Stillinger-Weber (force field) run on Cd1 Se3 Te1 Zn3 (Pmm2) finished: GH = 30.67 GPa, modulus of elasticity (Hill average) = 79.81 GPa, νH = 0.301, longitudinal acoustic velocity (polycrystalline average) = 4.424 km s⁻¹, transverse acoustic velocity vT in polycrystalline form = 2.361 km s⁻¹, Debye temperature (elastic) = 267.1 K